Task: estimate the r2SCAN+rVV10 result for LiSrBr₃ (lithium strontium bromide) (space group C2/c).
Answer: electron mass 11° off the c-axis 0.34 m0, electron mass parallel to the b-axis 0.38 m0 and conduction-band effective mass 11° off the bc-plane normal 0.42 m0